DFT results

crystal & system & theory & remark & result \\
\hline
clean (10-10) surface of β-Si3N4 & surface N atom (bonded to 3 Si; 2.0 Å below the adsorbate-free surface's top heavy atom; N-Si 1.76 to 1.77 Å) beside intact adsorbed O3, surface coverage 0.76 nm⁻² & HSE06 ΔSCF on r2SCAN+rVV10 geometries & its lab check passed, but had no case like this; a bond of the surface opens & binding energy E_b of the nitrogen 1s level with respect to the vacuum level of the surface without adsorbates (calibrated to one measured line) 403.66 eV; N 1s CLS relative to the substrate component 0.07 eV \\
clean Ir(111) surface & N atom (bonded to 2 C and Hf, and to Ir of the surface; one of 2 alike) of intact adsorbed Hf(NEtMe)4, surface coverage 0.63 nm⁻² & RPBE ΔSCF on r2SCAN+rVV10 geometries & its lab check passed, but had no case like this & N 1s binding energy (referenced to the Fermi level, calibrated to one measured line) 397.95 eV \\
clean TiN(100) slab & surface N atom (bonded to 5 Ti, and to B of the adsorbate; level with the adsorbate-free surface's top heavy atom) beside intact adsorbed BH3, surface coverage 0.86 nm⁻² & PBEsol ΔSCF on r2SCAN+rVV10 geometries & its lab check passed, but had no case like this & N 1s binding energy (referenced to the Fermi level, calibrated to one measured line) 397.66 eV; N 1s CLS relative to the substrate component 0.23 eV \\
Si(100)-(2×1), with one OH and one H on each dimer, and every OH on the same side of the row & N atom (in a molecule with no bond to the surface; bonded to H and 2 C) of intact adsorbed imidazole, coverage 0.85 per nm² & PBEsol ΔSCF on r2SCAN+rVV10 geometries & the surface is metastable, as it has a lower form & binding energy E_b of the nitrogen 1s level with respect to the vacuum level of the surface without adsorbates (calibrated to one measured line) 406.18 eV \\